rock-salt YN [Fm-3m]
functional: r²SCAN + spin-orbit coupling
remark: The undoped crystal's own electrons and holes change the coefficient by 10 μV/K or more up to 10¹⁸ per cm³ at 600 K and up to 10¹⁹ at 900 K, and the second set's often at heavier doping and lower temperature too. Those values, of which some even have their sign reversed, hang on the gap, and on giving electrons and holes the same relaxation time. r2SCAN usually makes a gap too narrow. HSE06 gives these bands a gap of 1.07 eV
relaxation-time-normalized electrical conductivity of the undoped crystal at 300 K: 5.6e-05 ×10¹⁸ per Ω m s
relaxation-time-normalized electrical conductivity of the undoped crystal at 600 K: 0.040 ×10¹⁸ per Ω m s
relaxation-time-normalized electrical conductivity of the undoped crystal at 900 K: 0.47 ×10¹⁸ per Ω m s

La3Si6N11 [P4bm]
functional: r2SCAN meta-GGA
shortest Si–N bond length: 1.69 Å
shortest La–N bond length: 2.53 Å

CuRuTeO6 [C2/c]
functional: PBEsol+U
low-frequency dielectric constant: 15.1

Mg3MnN4 [Pmn21], at 600 K
functional: r2SCAN meta-GGA
lattice thermal conductivity along the a axis: 11 W/m·K
LTC along the b-axis: 8.7 W/m·K
lattice thermal conductivity along [001]: 11 W/m·K

CGT [#148], at 600 K
functional: r²SCAN+rVV10
median group velocity vg of the heat carriers in the direction of maximum thermal conductivity: 1.7 km/s
median relaxation time τ of the heat carriers in the direction of maximum thermal conductivity: 21 ps

SrBiO5N [#8]
functional: r2SCAN meta-GGA
stiffness coefficient c11: 116 GPa
stiffness coefficient c12: 26.5 GPa
stiffness coefficient c13: 23.0 GPa
stiffness coefficient c22: 62.0 GPa
stiffness coefficient c23: 33.7 GPa
stiffness coefficient c33: 99.6 GPa

ScInCrF6 [C2]
functional: r²SCAN+U and HSE06
maximum effective transverse piezoelectric coefficient e31,f: 0.35 C m⁻²
highest figure of merit for piezoelectric energy harvesting: 1.2 GPa

Ba2CoAs2O8 [#2], at 300 K
functional: r²SCAN+U
median mean free path of heat-carrying phonons: 19 nm
median heat-carrier speed: 2.2 km/s
median relaxation time of heat-carrying phonons: 7.3 ps

Rh3YSi2 [#191]
functional: r²SCAN + spin-orbit coupling
remark: The undoped crystal's own electrons and holes change the coefficient by 10 μV/K or more up to 10²¹ per cm³ at 300 K, up to 10²¹ at 600 K and up to 10²¹ at 900 K, and the second set's often at heavier doping and lower temperature too. Those values, of which some even have their sign reversed, hang on the overlap, and on giving electrons and holes the same relaxation time. HSE06 gives these bands no gap
intrinsic a-axis thermopower at 300 K: -7 μV K⁻¹
intrinsic a-axis thermopower at 600 K: -14 μV K⁻¹
intrinsic a-axis thermopower at 900 K: -21 μV K⁻¹
Seebeck coefficient along c at zero doping and T = 300 K: -2 μV K⁻¹
Seebeck coefficient along c at zero doping and T = 600 K: -3 μV K⁻¹
Seebeck coefficient along c at zero doping and T = 900 K: -3 μV K⁻¹

RbSbO2 [C2/c]
functional: r2SCAN meta-GGA
shortest Sb–O bond length: 1.97 Å
shortest Rb–O bond length: 2.82 Å

CrCu3S4 [#215]
functional: r2SCAN meta-GGA
remark: without LO-TO splitting
top zone-centre optical mode: 428 cm-1

β-cadmium diphosphide [#96], electrons in the conduction band
functional: r²SCAN + spin-orbit coupling
thermopower S with 1e+18 carriers/cm³ at 600 K: -604 μV K⁻¹
thermopower S with 1e+19 carriers/cm³ at 600 K: -407 μV K⁻¹
thermopower S with 1e+20 carriers/cm³ at 600 K: -214 μV K⁻¹
thermopower S with 1e+21 carriers/cm³ at 600 K: -81 μV K⁻¹

spinel CdY2Se4 [#227]
functional: r²SCAN+rVV10
centroid of the Y-projected phonon DOS: 143 cm-1
centroid of the Cd-projected phonon DOS: 97 cm-1
centroid of the Se-projected phonon DOS: 138 cm-1

Ag(C4H4N2)(NO2) [#15], holes
functional: HSE06 + spin-orbit coupling
thermopower S with 1e+18 carriers/cm³ at 600 K: 722 μV K⁻¹
thermopower S with 1e+19 carriers/cm³ at 600 K: 524 μV K⁻¹
thermopower S with 1e+20 carriers/cm³ at 600 K: 326 μV K⁻¹
thermopower S with 1e+21 carriers/cm³ at 600 K: 139 μV K⁻¹

V2Fe2O7 [#12]
functional: r²SCAN+U
cV(298 K): 0.637 kJ/(kg K)

LiScO2 [I41/amd], holes
functional: r²SCAN + spin-orbit coupling
highest power factor normalised by the relaxation time at 300 K: 40 ×10¹⁰ W/(m K² s)
highest power factor normalised by the relaxation time at 600 K: 83 ×10¹⁰ W/(m K² s)
highest power factor normalised by the relaxation time at 900 K: 110 ×10¹⁰ W/(m K² s)